{"compound": "C8H8O4Zn", "space_group": "P-1", "system": "valence-band holes", "method": "r²SCAN+SOC", "remark": "The holes are so heavy that they may hop rather than move in bands, which the calculation assumes", "max. power factor/τ (T = 300 K) [×10¹⁰ W/(m K² s)]": 5.4, "max. power factor/τ (T = 600 K) [×10¹⁰ W/(m K² s)]": 5.5, "max. power factor/τ (T = 900 K) [×10¹⁰ W/(m K² s)]": 4.7}
{"compound": "La6 O12 U1", "space_group": "R-3", "method": "r2SCAN meta-GGA", "dominant Raman mode frequency [cm⁻¹]": 691, "area fraction of the most intense Raman line in per cent": 23, "scattering efficiency of the strongest Raman line [×10⁻⁹ per cm per sr]": 230, "Raman efficiency (total) [×10⁻⁹ per cm per sr]": 1000, "average electronic dielectric constant": 4.29}